Task: estimate the PBEsol ΔSCF on r2SCAN+rVV10 geometries result for a surface Al atom (bonded to 3 O, and to F of the adsorbate; 0.3 Å above the adsorbate-free surface's top heavy atom) beside intact adsorbed MoF6 on bare alpha-Al2O3 (0001) (coverage 0.73 per nm²) (remark: its lab check passed, but had no case like this; partly dissociated, with a bond stretched by over 18%; at best metastable, as a reacted form is lower; a bond of the surface opens).
Answer: Al 2p3/2 CLS relative to the substrate component 0.06 eV